Calculated properties

At the DFT (r2SCAN) level, Cl migration by the interstitial mechanism in MoN (Pnma) (at rest Cl takes a site of N and pushes that atom out, at the highest saddle for diffusion along [010], Cl next to 4 Mo and 4 N, host Mo displaced off the lattice sites) shows a d_min(Cl-Mo) of 2.06 Å, a d_min(Cl-N) of 2.35 Å, a Cl–vacancy distance (vacancy on the nearest ideal Mo site) of 1.32 Å and a jump length λ of the chlorine atom of 2.31 Å.